Computed values

La<sub>2</sub>ScIn<sub>9</sub> (No. 164), (0001) biaxial strain, ε = +2%
functional: PBEsol
density of states N(E) averaged over approximately E<sub>F</sub> ± 0.4 eV: 0.505 states/eV per atom
average in-plane stress (σ<sub>xx</sub> + σ<sub>yy</sub>)/2 (tensile > 0): 2.012 GPa